First-principles data

* an α-In2Se3-type monolayer of Ga2S3 in its polar form, the polar form is taken with its fourfold metal below and sixfold above, in an applied vertical field D/ε0, positive upward, atoms held fixed: r²SCAN+rVV10 (remark: not checked against measurements) out-of-plane electronic polarizability per unit area divided by ε_0 (slope of potential step vs. field) 7.37 Å
* 3-layer-thick MoS2 nanosheet in AbA/BcB/CaC registry, registry given bottom first, anions in caps, applied E_z = D/ε0 with z pointing up, frozen ions: r²SCAN+rVV10 (remark: not checked against measurements) out-of-plane electronic polarizability per unit area divided by ε_0 (slope of potential step vs. field) 15.40 Å
* 4L-WS2 in the AbA-BcB-AbA-BcB configuration, registry given bottom first, anions in caps, applied E_z = D/ε0 with z pointing up, frozen ions: HSE06 on r²SCAN+rVV10 geometries (remark: not checked against measurements) out-of-plane electronic polarizability per unit area divided by ε_0 (slope of potential step vs. field) 20.18 Å
* 3-layer stack of BN in Ab Bc Ca stacking, registry given bottom first, anions in caps, applied E_z = D/ε0 with z pointing up, frozen ions: LDA (remark: not checked against measurements) out-of-plane electronic polarizability per unit area divided by ε_0 (slope of potential step vs. field) 6.24 Å
* 3-layer-thick WSe2 nanosheet in AbA/BcB/CaC registry, registry given bottom first, anions in caps, applied E_z = D/ε0 with z pointing up, frozen ions: LDA (remark: not checked against measurements) out-of-plane electronic polarizability per unit area divided by ε_0 (slope of potential step vs. field) 16.87 Å
* an antiparallel bilayer of ZrSe2 in AbC AcB stacking, sites lettered from the bottom, anions in capitals, in an applied vertical field D/ε0, positive upward, atoms held fixed: HSE06 on r²SCAN+rVV10 geometries (remark: not checked against measurements) out-of-plane electronic polarizability per unit area divided by ε_0 (slope of potential step vs. field) 10.25 Å
* α-In2Se3-type monolayer of In2Se3 in its polar form, the polar form is taken with its fourfold metal below and sixfold above, in an applied vertical field D/ε0, positive upward, atoms held fixed: GGA-PBEsol (remark: not checked against measurements) out-of-plane electronic polarizability per unit area divided by ε_0 (slope of potential step vs. field) 8.49 Å
* 2L PtS2 with antiparallel AbC-AcB stacking order, registry given bottom first, anions in caps, applied E_z = D/ε0 with z pointing up, frozen ions: LDA (remark: not checked against measurements) out-of-plane electronic polarizability per unit area divided by ε_0 (slope of potential step vs. field) 9.07 Å